First-principles data

1. CaAl2As2 (P63/mmc), (20-21) surface: r2SCAN+rVV10 (remark: may be polar) γ_surf 1.0 J/m2
2. lithium chromate (Li2CrO4) (R-3), (3-1-21) facet, spin polarization neglected: r2SCAN+U γ_surf 0.5 J/m2
3. Ru4 Sc3 W1 (P4/mmm), (111) facet: DFT (r2SCAN) γ_surf 2.5 J/m2
4. Ba2BiNbO6 (Cmc21), (110) surface: DFT (r2SCAN) γ_surf 0.5 J/m2
5. Ca2 Cl5 Cu1 (P-1), (001) facet: r2SCAN+rVV10 γ_surf 0.1 J/m2
6. Al1 C4 N1 Si4 (Pmn21), (010) facet: DFT (r2SCAN) γ_surf 2.4 J/m2
7. In17 Li3 N18 (Pm), (001) facet: DFT (r2SCAN) γ_surf 0.8 J/m2
8. O6 Sn5 (P21/c), (210) facet: DFT (r2SCAN) γ_surf 0.5 J/m2